Calculations on the band of the bend of OH bonded to Si (mixed with the Si-O stretch of OH bonded to Si; motion of the slab's own bonds; the 4th highest in wavenumber of 4 such; one mode per cell) at the reacting site after the step O-H* + O-MoCl4* → (O)2MoCl3* + HCl (earlier: MoCl5 binds at O-H and loses Cl as HCl) on OH-terminated amorphous SiO<sub>2</sub> (4.1 OH nm⁻²) (1.5 nm² cell) with r²SCAN+rVV10 (remark: one small patch, and a learned potential made the glass; the product may have lower forms) yield an assigned motion's contribution to the vibrational band of 60 %.